formula	symmetry	theory	a [Å]	lattice constant b [Å]	unit cell dimension c [Å]
Hf4S4SeTe3	P1	r2SCAN+D3(BJ)	3.758	6.506	13.19